Simulation summary

compound & symmetry & method & result \\
\hline
Hf2Cu2Sn & P4/mbm & r²SCAN & electrons per atom (filled shells, Hf 5d) 3.1; band centre from the Fermi level (filled shells, Hf 5d) -2.41 eV; electrons per atom (filled shells, Cu 3d) 9.6; band centre from the Fermi level (filled shells, Cu 3d) -3.87 eV; electrons per atom (filled shells, Sn 5s) 1.3; band centre from the Fermi level (filled shells, Sn 5s) -8.59 eV \\
Ca2Cu4AsP3 & P-4m2 & r²SCAN & electrons per atom (filled shells, Cu 3d) 9.7; band centre from the Fermi level (filled shells, Cu 3d) -3.47 eV; electrons per atom (filled shells, As 4s) 1.8; band centre from the Fermi level (filled shells, As 4s) -11.37 eV; electrons per atom (filled shells, As 4p) 3.9; band centre from the Fermi level (filled shells, As 4p) -4.24 eV \\